| Crystal | Theory | Remark | Activation energy for migration of the Co–vacancy pair on Ir sites along [1-10] [eV] | Activation energy for migration of the Co–vacancy pair on Ir sites along [33-2] [eV] |
|---|---|---|---|---|
| Co diffusion along the Σ11 (113)[1-10] symmetric tilt grain boundary in fcc Ir | DFT (PBEsol) | the same calculation in r2SCAN missed its lab check | 1.41 | 2.46 |